Computed values

cubic Mo2NbTi (space group Fm-3m) / PET-MAD-S 1.6 (machine-learned potential) / bulk modulus 149 GPa
tetragonal ordered In0.8Ga0.2As0.4Sb0.6 (space group I-4m2) / PBEsol / bulk modulus 48 GPa